DFT results

| Compound | Space group | Case | Theory | Remark | Result |
|---|---|---|---|---|---|
| B11 AgTi(100) slab | - | thickness t = 4.3 Å | DFT-r2SCAN | - | density of states within about 0.2 eV of the Fermi energy 1.347 states/eV per atom |
| tetragonal FeNi3(100) slab | I4/mmm | thickness t = 7.0 Å | PW91 | - | density of states within about 0.2 eV of the Fermi energy 1.100 states/eV per atom; near-EF spin polarization -65.12 %; largest atomic spin magnetic moment 3.050 μB |
| B20 GaPt(110) slab | - | thickness t = 6.9 Å | DFT-PBEsol | - | density of states within about 0.2 eV of the Fermi energy 0.313 states/eV per atom |
| orthorhombic ordered Hf0.5Ti0.5Si(100) slab | Pmn21 | thickness t = 5.5 Å | rSCAN | - | density of states within about 0.2 eV of the Fermi energy 0.454 states/eV per atom |
| hexagonal HfN(10-10) slab | P63/mmc | thickness t = 10.8 Å | BLYP | - | density of states within about 0.2 eV of the Fermi energy 0.374 states/eV per atom |
| orthorhombic NiSi(001) slab | Pnma | thickness t = 5.5 Å | DFT-PBEsol | - | density of states within about 0.2 eV of the Fermi energy 0.564 states/eV per atom |
| monoclinic CaSb2 | P21/m | - | PBE+D3(BJ) | - | density of states within about 0.2 eV of the Fermi energy 0.340 states/eV per atom |
| MoSi2-type Ti2Zn(110) slab | I4/mmm | thickness t = 10.6 Å | DFT (LDA) | - | density of states within about 0.2 eV of the Fermi energy 1.368 states/eV per atom |
| orthorhombic GePdPtSi(100) slab | Pmn21 | thickness t = 5.4 Å | DFT-PBEsol | - | density of states within about 0.2 eV of the Fermi energy 0.482 states/eV per atom |
| NiPt2Te3 | - | (100) thin film, approximately 8 Å thick, indexed in the ordered unit cell, with S on the outermost Te sites | DFT-PBEsol | doubtful | density of states within about 0.2 eV of the Fermi energy 0.374 states/eV per atom |
| monoclinic S3SeSnV | P21/m | two-dimensional crystal, 2L | PBE+D3(BJ) | - | density of states within about 0.2 eV of the Fermi energy 0.483 states/eV per atom; near-EF spin polarization 54.04 %; largest atomic spin magnetic moment 0.797 μB |
| LaNiBN | P4/nmm | (001) surface, 22.1 Å film | vdW-DF2 | - | density of states within about 0.2 eV of the Fermi energy 0.490 states/eV per atom |
| rhombohedral IrPd(11-20) slab | R-3m | thickness t = 6.8 Å | DFT-PBE | - | density of states within about 0.2 eV of the Fermi energy 1.740 states/eV per atom |
| hexagonal Cd2Th(11-20) slab | P6/mmm | thickness t = 15.1 Å | DFT-PBEsol | doubtful | density of states within about 0.2 eV of the Fermi energy 0.939 states/eV per atom |
| cubic Cu2InLa | Fm-3m | - | DFT-PBEsol | - | density of states within about 0.2 eV of the Fermi energy 0.393 states/eV per atom; mean magnitude of the group velocity on the Fermi surface 5.408 10⁵ m/s |
| tetragonal CoCu2(100) slab | I4/mmm | thickness t = 4.9 Å | DFT-PBEsol | - | density of states within about 0.2 eV of the Fermi energy 0.772 states/eV per atom; near-EF spin polarization -52.94 %; largest atomic spin magnetic moment 1.764 μB |
| Pt2Pd3 | C2/m | (100) surface, 4.0 Å film | DFT-PBE | - | density of states within about 0.2 eV of the Fermi energy 1.865 states/eV per atom |
| D022 TaPd3 | I4/mmm | (100) surface, 5.9 Å film | r2SCAN+rVV10 | - | density of states within about 0.2 eV of the Fermi energy 0.741 states/eV per atom |
| orthorhombic ordered Zr0.5Ti0.5Si2(110) slab | F222 | thickness t = 8.5 Å | DFT-r2SCAN | - | density of states within about 0.2 eV of the Fermi energy 0.535 states/eV per atom |
| TiWGe2Si2 | F222 | - | DFT-PBE | - | density of states within about 0.2 eV of the Fermi energy 0.391 states/eV per atom |
| cubic PdRu3(111) slab | Pm-3m | thickness t = 4.4 Å | r2SCAN+rVV10 | doubtful | density of states within about 0.2 eV of the Fermi energy 1.470 states/eV per atom |
| monoclinic Hf2S5SeTa | Cm | two-dimensional crystal, 2L | DFT (LDA) | - | density of states within about 0.2 eV of the Fermi energy 0.301 states/eV per atom |
| hexagonal CrMo3N4(11-20) slab | P-6m2 | thickness t = 4.2 Å | DFT-PBEsol | doubtful | density of states within about 0.2 eV of the Fermi energy 0.467 states/eV per atom |
| hexagonal AlNW2(10-10) slab | P63/mmc | thickness t = 12.3 Å | DFT-PBEsol | - | density of states within about 0.2 eV of the Fermi energy 0.511 states/eV per atom |